molybdenum in Im3̄m, #229, pair of substitutional manganese (replacing molybdenum) and interstitial hydrogen atoms, 108-site cell, d_pair = 1.75 Å, 2 host neighbors in common, CN(H–Mo) = 3 by RPBE on rescaled r2SCAN geometries (remark: not checked against measurements; the functionals find different magnetic states) → pair binding energy (positive when binding is favorable) 0.264 eV
ruthenium in P6₃/mmc, #194, Ti-S complex formed by replacing two Ru atoms with one Ti and one S, cell with 96 lattice sites, actual separation 2.67 Å, nominal site separation 2.65 Å, 2 mutual host neighbours by RPBE on rescaled r2SCAN geometries (remark: the same calculation in r2SCAN missed its lab check on indium's pairs in Cu and Ag) → pair binding energy (positive when binding is favorable) 0.313 eV